Computed values

- bare Mo(110), C atom (bonded to O and 2 C, and to Mo of the surface; C-O 1.41 Å, C-C 1.47 to 1.51 Å, C-surface Mo 2.22 Å) of intact adsorbed hexafluoroacetylacetone (enol), coverage 0.89 per nm²: r2SCAN on r2SCAN+rVV10 geometries ground-state Bader charge of C 0.36 e, Bader charge on C in the core-hole state, including the charge of the hole -0.59 e, adsorbate Bader electron gain in the core-hole state (overstates charge transfer) 0.79
- hydroxylated monoclinic HfO$_2$ ($\bar{1}$11) facet with 2.3 terminal OH and 2.3 μ-OH groups per nm², C atom (bonded to 3 C and Hf; one of 2 alike) of intact adsorbed Hf(MeCp)2Me(OMe), 0.76 nm⁻² coverage: r2SCAN on r2SCAN+rVV10 geometries ground-state Bader charge of C -0.16 e, Bader charge on C in the core-hole state, including the charge of the hole -1.25 e, adsorbate Bader electron gain in the core-hole state (overstates charge transfer) 0.11, CLS_max − CLS_min for C 1s over like atoms (initial state) 0.09 eV